Computed values

PBE0 gives delafossite copper indium oxide (strained +3.6% in shear between [0001] and [1-100]) a calculated E_gap of 2.5 eV.

rVV10 predicts that tetragonal HgAt2 [P42/nmc] has a lowest zone-center optical phonon frequency (negative if imaginary) of 10.92 1/cm.

r²SCAN predicts that orthorhombic YSF (yttrium sulfide fluoride) [Pnma] (-3% equibiaxial strain in (001)) has a static k value of 11.

r²SCAN gives orthorhombic NiGe [Pnma] (+1% uniaxial strain along [001]) a maximum first-shell bond length around nickel of 2.857 angstrom and a mean strain normal to the load axis of -0.312 %.